First-principles data

Within DFT-r2SCAN, Zn2SSe in I-42d (-1% biaxial strain in the (110) plane) is found to have an energy relative to the unstrained structure of 1.788 meV per atom and a mean in-plane normal stress in the tension-positive convention of -1.368 GPa.

Within DFT-r2SCAN, ordered In<sub>0.5</sub>Al<sub>0.5</sub>N in P3m1, #156 (uniaxially strained by +0.8% along [1-100]) is found to have an energy relative to the unstrained structure of 0.652 meV per atom and a uniaxial tensile stress (negative in compression) of 1.784 GPa.

Within PET-OMat-S (machine-learned potential), Au<sub>4</sub>Hf in I4/m, #87 ([001] axis strained by +1%, remaining dimensions unchanged) is found to have an energy relative to the unstrained structure of 1.012 meV per atom and a uniaxial tensile stress (negative in compression) of 1.762 GPa.

In<sub>2</sub>CuAgNi<sub>2</sub> in P3m1, #156 (under biaxial strain of -3% in the (11-20) plane) was studied in r2SCAN+rVV10 (remark: doubtful), where its energy relative to the unstrained structure equals 18.60 meV per atom.